First-principles data

Compound  Symmetry  System  Method  Remark  Result  experimental value
Co5Pt2Pd  R3m  spins ferromagnetic  optPBE-vdW  -  total magnetic moment per atom 1.19 μB per atom  -
Ti-Pd compound TiPd$_7$  P-6m2  -  PBEsol  -  min. optical phonon freq. at Γ (imag. as negative) 21.01 cm^-1  -
MgHg$_3$STe$_3$  Amm2  -  HSE06  -  volume per atom 32.4 Å3/atom  -
HfPd2In  P4/mmm  +1.6% biaxial strain in the (001) plane  r2SCAN  -  calculated E$_{gap}$ 0.00 eV  unstrained HfPd2In (Heusler, Fm-3m): band gap = 0 eV (a metal, no gap)
strontium calcium arsenide (SrCa$_2$As$_2$)  P-3m1  -  r2SCAN  -  unit-cell edge length a 4.811 angstrom; unit cell dimension c 7.634 angstrom; density ρ 3.447 g/cm3; ⟨d$_{NN}$⟩ 2.990 angstrom  -
GeWF$_6$  R-3  -  PBEsol  -  electronic DOS in a window of about ±0.2 eV centered on the Fermi energy 1.725 states/eV per atom; Hill-averaged shear modulus G$_H$ 8.78 GPa; Young's modulus (Voigt–Reuss–Hill average) 21.09 GPa; elastic stiffness constant C$_{11}$ 18.76 GPa; elastic stiffness constant C$_{12}$ 1.02 GPa; elastic stiffness constant C$_{13}$ 15.26 GPa  -
RbNCO  R3m  -  r2SCAN  -  ε$_s$ 3.9  -
Cu$_6$S$_5$Se  C222  -  PET-OMat-S (machine-learned potential)  without LO-TO splitting  highest phonon wavenumber at q = 0 (without LO–TO splitting) 310 cm^-1  -
L12 Ag$_3$In  -  -  r2SCAN  -  min. optical phonon freq. at Γ (imag. as negative) 89.47 cm^-1  -
HgN3  P21/c  at 0.5 GPa  rev-vdW-DF2  -  effective mass of electrons 1.60 m0  -
tungsten titanium iridium oxide (WTi$_2$IrO$_8$)  Cmm2  +0.75% uniaxial strain along [001]  r2SCAN  -  unit-cell edge length a 6.603 angstrom; b lattice parameter 6.648 angstrom; unit cell dimension c 5.933 angstrom; density ρ 7.648 g/cm3; ⟨d$_{NN}$⟩ 1.944 angstrom; shortest bond length from Ti to its first coordination sphere 1.887 angstrom  -
barium strontium cobalt phosphide (BaSrCo$_4$P$_8$)  P4/mmm  +2% biaxial strain in the (001) plane  PBEsol  -  volume per atom 17.1 Å3/atom  -